DFT results

Cs$_{2}$Te$_{3}$ (Cmc2$_{1}$) | DFT-r2SCAN | volume 47.1 Å³/atom